DFT results

CuSbS3 in R-3, at 300 K
functional: r2SCAN+rVV10
phonon frequency at 50% of cumulative κ_lat (grain size 100 nm): 58 cm^-1
phonon frequency at 90% of cumulative κ_lat (grain size 100 nm): 123 cm^-1

CdZnGe2P4 in I-4, holes
functional: HSE06 with spin–orbit coupling
max. power factor/τ (T = 300 K): 14 ×10¹⁰ W/(m K² s)
max. power factor/τ (T = 600 K): 43 ×10¹⁰ W/(m K² s)
max. power factor/τ (T = 900 K): 76 ×10¹⁰ W/(m K² s)

GeSe2 in Fdd2
functional: r2SCAN+rVV10 and r2SCAN
Raman shift of the strongest line: 198 cm^-1
area % of the strongest Raman peak: 47
scattering efficiency of the most intense Raman band: 5700 ×10⁻⁹ per cm per sr
spectrally integrated Raman efficiency (all bands): 12000 ×10⁻⁹ per cm per sr
average ion-clamped dielectric constant: 6.11

ZnBeSe2 in Cm
functional: r²SCAN
elastic modulus c46: 9.8 GPa

Ca2NiMnO6 in P312
functional: r2SCAN+U and HSE06
maximum longitudinal piezoelectric modulus e: 0.01 C/m²
piezoelectric coefficient d_33 maximized over crystal orientation: 0.1 pC/N
largest shear component of the piezoelectric strain tensor: 3.8 pC/N
absolute value of the hydrostatic piezoelectric charge coefficient: 0.0 pC/N
piezoelectric voltage constant g_33 maximized over crystal orientation: 1.8 mV m/N
largest squared thickness coupling factor: 0.0 %

monoclinic Li2ZrO3 in C2/c
functional: HSE06
high-frequency dielectric constant ε_∞: 3.70
refractive index n: 1.92
optical birefringence: 0.127
reflectance R (hν < E_g): 0.100
optical polarizability: 6.87 Å³ per formula unit

Ba2CaB2S6 in C2/m
functional: HSE06
high-frequency dielectric constant ε_∞: 4.38
refractive index n: 2.09
optical birefringence: 0.273
reflectance R (hν < E_g): 0.125
optical polarizability: 33.6 Å³ per formula unit

CrTeSe4 in C2/m
functional: r2SCAN+rVV10
DOS-weighted average phonon frequency ω_av: 149 cm^-1
Debye temperature θ_D from the average phonon frequency: 286 K
largest phonon band gap: 0 cm^-1
ZPE: 27.7 meV atom⁻¹
c_v at 298 K: 0.288 J g⁻¹ K⁻¹